Crystal & Space group & Case & Theory & Remark & Result \\
\hline
Ti$_{2}$AlN MAX phase & - & -2% uniaxial strain along [1-100] & MACE-MPA-0 (machine-learned potential) & without LO-TO splitting & highest optical phonon frequency at Γ 524 cm⁻¹ \\
Pt2Pb3Se2Te3 & R3m & - & SevenNet-l3i5 (machine-learned potential) & - & ΔH$_{f}$ -0.3 eV per atom \\